Calculations on missing O atom with N added, near the boundary of amorphous SiO2 on amorphous InGaZnO4 (d_int = 0.7 Å (in a-InGaZnO4, from interface #2)) with r²SCAN (remark: one site in one model; a lower structure may be missing; not checked against measurements) yield a binding energy (positive if bound) relative to a free N atom (charge +2 before and after) of 1.99 eV, a binding energy (positive if bound) relative to a free N atom (Fermi level at the VBM of amorphous InGaZnO4) of 1.99 eV, a binding energy (positive if bound) relative to a free N atom (Fermi level at mid-gap of amorphous InGaZnO4) of 2.17 eV and a binding energy (positive if bound) relative to a free N atom (Fermi level at the CBM of amorphous InGaZnO4) of 3.96 eV. Calculations on an O vacancy with added N near the interface of amorphous Al2O3 on amorphous InGaZnO4 (6.4 Å into the amorphous InGaZnO4 from interface 1) with HISS (remark: one site in one model; includes a wider rearrangement of the stack; its depth differs with its charge; not checked against measurements) yield a binding energy (positive if bound) relative to a free N atom (charge +1 before and after) of 3.71 eV. With HSE, we obtain for missing O atom with N added, near the boundary of amorphous Al2O3 on amorphous InGaZn4O7 (d_int = 0.2 Å (in a-InGaZn4O7, from interface #2)) (remark: one site in one model; a lower structure may be missing; includes a wider rearrangement of the stack; not checked against measurements) a binding energy (positive if bound) relative to a free N atom (Fermi level at the VBM of amorphous InGaZn4O7) of 4.98 eV and a binding energy (positive if bound) relative to a free N atom (Fermi level at mid-gap of amorphous InGaZn4O7) of 3.74 eV. With HSE, we obtain for an O vacancy with added N near the interface of amorphous Al2O3 on amorphous InGa3Zn2O8 (0.4 Å into the amorphous Al2O3 from interface 2) (remark: one site in one model; a nearby site is lower; a lower state of another sort isn't counted; not checked against measurements) a binding energy (positive if bound) relative to a free N atom (charge 0 before and after) of 5.05 eV.